Computed values

compound  symmetry  theory  result
tetragonal Rh2YSi2  P4/nmm  r²SCAN  states at the Fermi level per eV per atom of its element (Y 4d) 0.78; states at the Fermi level per eV per atom of its element (Rh 4d) 0.39; states at the Fermi level per eV per atom of its element (Si 3p) 0.38
orthorhombic PtPdNiHf  Pmmm  r²SCAN  states at the Fermi level per eV per atom of its element (Hf 5d) 0.072; states at the Fermi level per eV per atom of its element (Ni 3d) 0.086; states at the Fermi level per eV per atom of its element (Pd 4d) 0.027; states at the Fermi level per eV per atom of its element (Pt 5d) 0.026
hexagonal Al3Ni2Ca  P6/mmm  r²SCAN  states at the Fermi level per eV per atom of its element (Ca 3d) 0.56; states at the Fermi level per eV per atom of its element (Ni 3d) 0.69; states at the Fermi level per eV per atom of its element (Al 3p) 0.49
orthorhombic Sn2Hf  Fddd  r²SCAN  states at the Fermi level per eV per atom of its element (Hf 5d) 0.61; states at the Fermi level per eV per atom of its element (Sn 5s) 0.031; states at the Fermi level per eV per atom of its element (Sn 5p) 0.16
tetragonal ZnNb3Ta4  P4/mmm  r²SCAN  states at the Fermi level per eV per atom of its element (Ta 5d) 1.01; states at the Fermi level per eV per atom of its element (Nb 4d) 1.13; states at the Fermi level per eV per atom of its element (Zn 3d) 0.028
rhombohedral InTlCd2La4  R-3m  r²SCAN  states at the Fermi level per eV per atom of its element (In 5p) 0.13
Y2Rh5Sb2  P4/mmm  r²SCAN  states at the Fermi level per eV per atom of its element (Y 4d) 0.33; states at the Fermi level per eV per atom of its element (Rh 4d) 0.89; states at the Fermi level per eV per atom of its element (Sb 5s) 0.031; states at the Fermi level per eV per atom of its element (Sb 5p) 0.21
monoclinic GaCuY  C2/m  r²SCAN  states at the Fermi level per eV per atom of its element (Y 4d) 0.69; states at the Fermi level per eV per atom of its element (Cu 3d) 0.093; states at the Fermi level per eV per atom of its element (Ga 4s) 0.026; states at the Fermi level per eV per atom of its element (Ga 4p) 0.44
tetragonal Be2YbSi2  P4/nmm  r²SCAN  states at the Fermi level per eV per atom of its element (Yb 5d) 0.12; states at the Fermi level per eV per atom of its element (Yb 4f) 0.41; states at the Fermi level per eV per atom of its element (Si 3p) 0.14
orthorhombic MnTb3B7  Cmcm  r²SCAN  states at the Fermi level per eV per atom of its element (Tb 5d) 0.34; states at the Fermi level per eV per atom of its element (Mn 3d) 0.61; states at the Fermi level per eV per atom of its element (B 2p) 0.069
rhombohedral RhNi2Sr  R-3m  r²SCAN  states at the Fermi level per eV per atom of its element (Sr 4d) 0.12; states at the Fermi level per eV per atom of its element (Ni 3d) 1.90; states at the Fermi level per eV per atom of its element (Rh 4d) 2.15
Ba4Ga3Sn  Pmm2  r²SCAN  states at the Fermi level per eV per atom of its element (Ba 5d) 0.58; states at the Fermi level per eV per atom of its element (Ga 4s) 0.019; states at the Fermi level per eV per atom of its element (Ga 4p) 0.66; states at the Fermi level per eV per atom of its element (Sn 5s) 0.007; states at the Fermi level per eV per atom of its element (Sn 5p) 0.20